First-principles data

Crystal  Space group  Case  Method  Remark  Result
4H-silicon carbide  -  interstitial O, lowest-energy configuration for each charge state  HSE06  not checked against measurements  relaxation volume ΔV_rel of the -2 charge state, Fermi energy at the valence band edge 10.1 Å³; relaxation volume ΔV_rel of the -2 charge state, Fermi energy at the conduction band edge 9.4 Å³; linear strain dependence of the formation energy under in-plane biaxial tension on (001), defect charge -2, Fermi level pinned at the valence band edge -177 meV/%; formation energy change per unit tensile strain under [100] uniaxial stress, q = -2, EF at the valence band maximum -70 meV/%
diamond cubic silicon  Fd-3m  Si self-interstitial, lowest-energy configuration for each charge state  r2SCAN  -  relaxation volume ΔV_rel of the +2 charge state, Fermi energy at the valence band edge 12.1 Å³; relaxation volume ΔV_rel of the +2 charge state, Fermi energy at the conduction band edge 6.5 Å³; linear strain dependence of the formation energy under in-plane biaxial tension on (001), defect charge +2, Fermi level pinned at the valence band edge -93 meV/%; formation energy change per unit tensile strain under [110] uniaxial stress, q = +2, EF at the valence band maximum -43 meV/%
monoclinic hafnium oxide  P21/c  Mn replacing Hf, lowest-energy configuration for each charge state  DD-r²SCAN  not checked against measurements  relaxation volume ΔV_rel of the 0 charge state -5.2 Å³